[DFT-PBEsol] hydroxylated (001)-oriented monoclinic ZrO2 surface with 7.5 × 10¹⁴ bridging OH/cm², band of the skeletal bend at Zr bonded to six O (mixed with the skeletal bend at Zr bonded to seven O; symmetric Hf-O stretch of O bonded to Hf and two Zr; one mode per cell) at the reacting site after the step O-H* + HfCl4 → O-HfCl3* + HCl, simulation cell of 1.1 nm² (remark: not checked against measurements; the product may have lower forms): IR intensity per cell with the field normal to the surface = 110 km/mol
[DFT-r2SCAN] amorphous 3:2:1 indium-gallium-zinc oxide, In atom (bonded to 5 O; 3.20 Å from the defect) at interstitial H (charge -1; as a hydroxyl; nearest metals Ga at 2.3 Å, Ga at 2.6 Å, Zn at 2.6 Å, Ga at 2.7 Å and In at 2.9 Å) (remark: such values missed their lab check, which had only other elements; a learned potential made the glass; it may ionize in a larger cell; metals trap two of the electrons, and in HSE06 such forms are almost never as stable as charge +1): C_Q(¹¹⁵In) = 129 MHz, asymmetry parameter η of the electric field gradient tensor = 0.66